| Compound | Space group | Theory | Formation energy per atom [eV/atom] |
|---|---|---|---|
| Sc₃Sb₂ | P4/nmm, #129 | DFT-r2SCAN | -0.98 |
| Zr₂As | P4/nmm, #129 | r2SCAN+rVV10 | -1.01 |